Simulation summary

compound; symmetry; method; result
Sr3BaO4; Pm-3m; DFT-r2SCAN; volume 18.3 Å³ per atom
AlLa2As; Cmcm; DFT-r2SCAN; net magnetic moment 0.00 μB per atom